DFT results

Q: What does r2SCAN meta-GGA give for Pt2Li5H9 (I4/mcm, no. 140)?
A: The electron density of states mass is 0.43 m_e, the effective density of conduction states at 300 K is 7e+18 per cm³, the distance to the next conduction band is 2.90 eV, the hole mass is 1.5 m_e, the hole density of states mass is 2.3 m_e and the effective density of valence states at 300 K is 8.7e+19 per cm³.

Q: What does r2SCAN meta-GGA give for Cu2SrS2 (Pnma, no. 62)?
A: The electron density of states mass is 0.29 m_e, the effective density of conduction states at 300 K is 3.9e+18 per cm³, the distance to the next conduction band is 0.34 eV, the hole mass is 0.85 m_e, the hole density of states mass is 1.2 m_e and the effective density of valence states at 300 K is 3.2e+19 per cm³.

Task: estimate the r2SCAN+rVV10 result for KPSe2S (Immm).
Answer: electron density of states mass 2.1 m_e, effective density of conduction states at 300 K 7.4e+19 per cm³, distance to the next conduction band 0.25 eV, hole mass 0.82 m_e, hole density of states mass 2.8 m_e and effective density of valence states at 300 K 1.2e+20 per cm³

Q: What does r2SCAN+U give for Co3(SeO3)3·H2O (P-1, no. 2)?
A: The electron density of states mass is 19 m_e, the effective density of conduction states at 300 K is 2.1e+21 per cm³, the distance to the next conduction band of its spin is 0.02 eV, the hole mass is 20 m_e, the hole density of states mass is 12 m_e and the effective density of valence states at 300 K is 1.1e+21 per cm³.

Q: What does r2SCAN meta-GGA give for TiBi2SrO6 (R3, no. 146)?
A: The electron density of states mass is 6.3 m_e, the effective density of conduction states at 300 K is 3.9e+20 per cm³, the distance to the next conduction band is 0.09 eV, the hole mass is 4.6 m_e, the hole density of states mass is 13 m_e and the effective density of valence states at 300 K is 1.1e+21 per cm³.

Q: What does r2SCAN meta-GGA give for ordered CuIn0.5Al0.5S2 (I-4, no. 82)?
A: The electron density of states mass is 0.21 m_e, the effective density of conduction states at 300 K is 2.3e+18 per cm³, the distance to the next conduction band is 1.23 eV, the hole mass is 1.5 m_e, the hole density of states mass is 2.8 m_e and the effective density of valence states at 300 K is 1.2e+20 per cm³.

Task: estimate the r2SCAN meta-GGA result for NbRbF5 (C2/c, no. 15).
Answer: electron density of states mass 15 m_e, effective density of conduction states at 300 K 1.5e+21 per cm³, distance to the next conduction band of its spin 0.00 eV, distance to the conduction bottom of the other spin 0.48 eV, hole mass 4.4 m_e and hole density of states mass 14 m_e

Task: estimate the r2SCAN+rVV10 result for BaLi3Sb2 (C2/m, no. 12).
Answer: electron density of states mass 1.4 m_e, effective density of conduction states at 300 K 4e+19 per cm³, distance to the next conduction band 1.37 eV, hole mass 0.50 m_e, hole density of states mass 1.0 m_e and effective density of valence states at 300 K 2.6e+19 per cm³

Q: What does r2SCAN+rVV10 give for NbIn2Cl6 (P2_1/c, no. 14)?
A: The electron density of states mass is 4.5 m_e, the effective density of conduction states at 300 K is 2.4e+20 per cm³, the distance to the next conduction band of its spin is 0.00 eV, the hole mass is 11 m_e, the hole density of states mass is 8.2 m_e and the effective density of valence states at 300 K is 5.9e+20 per cm³.

Task: estimate the r2SCAN+rVV10 result for AgNO2 (Imm2, no. 44).
Answer: electron density of states mass 3.4 m_e, effective density of conduction states at 300 K 1.6e+20 per cm³, distance to the next conduction band 3.70 eV, hole mass 1.7 m_e, hole density of states mass 3.1 m_e and effective density of valence states at 300 K 1.3e+20 per cm³

Q: What does r2SCAN+rVV10 give for RbCeAgS3 (Cmcm)?
A: The electron density of states mass is 34 m_e, the effective density of conduction states at 300 K is 4.9e+21 per cm³, the distance to the next conduction band is 0.00 eV, the hole mass is 1.9 m_e, the hole density of states mass is 3.1 m_e and the effective density of valence states at 300 K is 1.4e+20 per cm³.

Task: estimate the r2SCAN+rVV10 result for Ga2HgSe2 (R-3m, no. 166).
Answer: electron density of states mass 0.81 m_e, effective density of conduction states at 300 K 1.8e+19 per cm³, distance to the next conduction band 0.17 eV, hole mass 0.36 m_e, hole density of states mass 1.0 m_e and effective density of valence states at 300 K 2.6e+19 per cm³

Task: estimate the r2SCAN meta-GGA result for NaLi2Sb (Fm-3m).
Answer: electron density of states mass 0.63 m_e, effective density of conduction states at 300 K 1.3e+19 per cm³, distance to the next conduction band 1.64 eV, hole mass 0.43 m_e, hole density of states mass 1.5 m_e and effective density of valence states at 300 K 4.8e+19 per cm³

Task: estimate the r2SCAN meta-GGA result for Cs4NaHf3H2F19 (P21/m).
Answer: electron density of states mass 2.5 m_e, effective density of conduction states at 300 K 1e+20 per cm³, distance to the next conduction band 0.00 eV, hole density of states mass 23 m_e, effective density of valence states at 300 K 2.7e+21 per cm³ and distance to the next valence band 0.00 eV

Task: estimate the r2SCAN meta-GGA result for PuLa2Rb3O6 (C2/m, no. 12).
Answer: electron density of states mass 1.2 m_e, effective density of conduction states at 300 K 3.4e+19 per cm³, distance to the next conduction band of its spin 0.02 eV, hole density of states mass 21 m_e, effective density of valence states at 300 K 2.3e+21 per cm³ and distance to the next valence band of its spin 0.11 eV

Q: What does r2SCAN meta-GGA give for CdGa4P4S (R3m)?
A: The electron density of states mass is 1.1 m_e, the effective density of conduction states at 300 K is 2.7e+19 per cm³, the distance to the next conduction band is 0.04 eV, the hole mass is 0.59 m_e, the hole density of states mass is 1.3 m_e and the effective density of valence states at 300 K is 3.6e+19 per cm³.

Task: estimate the r2SCAN meta-GGA result for BaLaScO4 (I4mm).
Answer: electron density of states mass 0.68 m_e, effective density of conduction states at 300 K 1.4e+19 per cm³, distance to the next conduction band 0.61 eV, hole mass 1.6 m_e, hole density of states mass 5.9 m_e and effective density of valence states at 300 K 3.6e+20 per cm³

Q: What does r2SCAN+rVV10 give for AgLaCaSe3 (Cmcm, no. 63)?
A: The electron density of states mass is 1.5 m_e, the effective density of conduction states at 300 K is 4.5e+19 per cm³, the distance to the next conduction band is 0.03 eV, the hole mass is 1.1 m_e, the hole density of states mass is 1.2 m_e and the effective density of valence states at 300 K is 3.2e+19 per cm³.

Q: What does r2SCAN+rVV10 give for C14H22Cl4N4 (P-1, no. 2)?
A: The electron density of states mass is 4.5 m_e, the effective density of conduction states at 300 K is 2.4e+20 per cm³, the distance to the next conduction band is 0.05 eV, the hole mass is 8.9 m_e, the hole density of states mass is 10 m_e and the effective density of valence states at 300 K is 8.3e+20 per cm³.

Q: What does r2SCAN+U+rVV10 give for Co2AgK3Cl8 (P-3m1, no. 164)?
A: The electron density of states mass is 5.4 m_e, the effective density of conduction states at 300 K is 3.2e+20 per cm³, the distance to the next conduction band of its spin is 0.09 eV, the hole mass is 3.0 m_e, the hole density of states mass is 5.3 m_e and the effective density of valence states at 300 K is 3e+20 per cm³.

Task: estimate the r2SCAN+U result for NaCoF6 (R-3m).
Answer: electron density of states mass 23 m_e, effective density of conduction states at 300 K 2.8e+21 per cm³, distance to the next conduction band of its spin 0.00 eV, hole mass 4.1 m_e, hole density of states mass 4.2 m_e and effective density of valence states at 300 K 2.2e+20 per cm³

Task: estimate the r2SCAN meta-GGA result for Ba2Au2HgH6 (C2/m).
Answer: electron density of states mass 1.1 m_e, effective density of conduction states at 300 K 2.8e+19 per cm³, distance to the next conduction band 1.00 eV, hole mass 0.68 m_e, hole density of states mass 2.1 m_e and effective density of valence states at 300 K 7.7e+19 per cm³

Q: What does r2SCAN+rVV10 give for K2CdBr4 (P21)?
A: The electron density of states mass is 0.45 m_e, the effective density of conduction states at 300 K is 7.5e+18 per cm³, the distance to the next conduction band is 0.96 eV, the hole mass is 1.5 m_e, the hole density of states mass is 4.3 m_e and the effective density of valence states at 300 K is 2.2e+20 per cm³.

Task: estimate the r2SCAN meta-GGA result for CaVO6P (P2_1/c, no. 14).
Answer: electron density of states mass 13 m_e, effective density of conduction states at 300 K 1.2e+21 per cm³, distance to the next conduction band 0.00 eV, hole mass 4.6 m_e, hole density of states mass 4.8 m_e and effective density of valence states at 300 K 2.6e+20 per cm³